Task: estimate the DFT-r2SCAN result for rhombohedral Ba₂Cs₂Po₂Pt (R-3m).
Answer: magnetization M 0.00 μB per atom

Task: estimate the r²SCAN+U result for Cs2CrBr4 (I4/mmm) (remark: the magnetic order is undecided).
Answer: magnetization M 0.57 μB per atom

Task: estimate the DFT-r2SCAN result for cubic AlHNi₃ (Pm-3m).
Answer: magnetization M 0.00 μB per atom

Q: What does r²SCAN+D4 give for trigonal O₂Zr (P-3m1)?
A: The magnetization M is 0.00 μB per atom.

Task: estimate the r²SCAN+U result for tetragonal Co₃Fe₈O₁₆Zn (P-4m2).
Answer: magnetization M 1.11 μB per atom

Task: estimate the DFT-HSE06 result for trigonal Cs₂F₆Th (P-3).
Answer: magnetization M 0.00 μB per atom

Q: What does DFT-r2SCAN give for Hg2CdO2 (C2/m)?
A: The magnetization M is 0.00 μB per atom.

Task: estimate the DFT-r2SCAN result for rhombohedral C₄N₃Na (R-3c).
Answer: magnetization M 0.00 μB per atom